YAuTe2 [Ima2]
functional: r²SCAN and r²SCAN+rVV10
high-frequency dielectric constant: 23.1
ionic dielectric constant: 5.66
refractive index: 4.81
birefringence Δn: 1.923
sub-bandgap reflectance: 0.430
electronic polarisability: 23.1 Å³ per formula unit

Hf2Pd2AlSb [I-42d]
functional: r²SCAN
high-frequency dielectric constant: 18.0
ionic dielectric constant: 4.19
refractive index: 4.24
birefringence Δn: 0.031
sub-bandgap reflectance: 0.382
electronic polarisability: 24.7 Å³ per formula unit

La2TiO5 [Pnma], holes
functional: HSE06 + spin-orbit coupling
thermopower at 900 K for a doping level of 1e+18 cm⁻³: 796 μV K⁻¹
thermopower at 900 K for a doping level of 1e+19 cm⁻³: 597 μV K⁻¹
thermopower at 900 K for a doping level of 1e+20 cm⁻³: 399 μV K⁻¹
thermopower at 900 K for a doping level of 1e+21 cm⁻³: 200 μV K⁻¹

BaCaMgAsP [Cmc21]
functional: r²SCAN and r²SCAN+rVV10
high-frequency dielectric constant: 7.78
ionic dielectric constant: 8.36
refractive index: 2.79
birefringence Δn: 0.018
sub-bandgap reflectance: 0.223
electronic polarisability: 22.5 Å³ per formula unit

Sr3Ge2O7 [I4/mmm], temperature: 300 K
functional: r²SCAN
lattice contribution to the thermal conductivity: 7.8 W m-1 K-1
κ_L (isotopically pure): 7.8 W m-1 K-1
phonon thermal conductivity for a grain size of 100 nm: 5.3 W m-1 K-1
lattice thermal diffusivity: 2.8 mm²/s
volumetric heat capacity at constant volume: 2.74 MJ/(m³ K)
heat-capacity-weighted mean anharmonic linewidth relative to frequency (%): 2.5

SrCdGe [Pnma]
functional: HSE06 + spin-orbit coupling
undoped conductivity σ along lattice vector c divided by scattering time τ at 300 K: 23 ×10¹⁸ per Ω m s
undoped conductivity σ along lattice vector c divided by scattering time τ at 600 K: 28 ×10¹⁸ per Ω m s
undoped conductivity σ along lattice vector c divided by scattering time τ at 900 K: 36 ×10¹⁸ per Ω m s

BiCu3Se4 [I-42m]
functional: r²SCAN
superconducting energy gap: 0.025 meV
λ_L: 89 nm
SC coherence length (ξ): 2000 nm
electronic specific heat coefficient γ including electron-phonon enhancement: 14 mJ/(K² mol of formula units)
spin-summed density of states at the Fermi energy: 0.54 per eV per atom
plasma energy ħω_p: 2.6 eV

Ag2GeTeO6 [R3], electrons
functional: HSE06 + spin-orbit coupling
peak thermoelectric power factor per relaxation time at 300 K: 2.3 ×10¹⁰ W/(m K² s)
peak thermoelectric power factor per relaxation time at 600 K: 6.3 ×10¹⁰ W/(m K² s)
peak thermoelectric power factor per relaxation time at 900 K: 11 ×10¹⁰ W/(m K² s)